First-principles data

amorphous Al64B36 oxide by r2SCAN with HSE06's shift (remark: a learned potential made the glass) -> calculated Tauc optical gap 6.31 eV, index of refraction (n) for 633 nm light 1.614
amorphous Hf66Zr22Al12 oxide by r2SCAN with HSE06's shift (remark: a learned potential made the glass) -> calculated Tauc optical gap 5.26 eV, index of refraction (n) for 633 nm light 2.101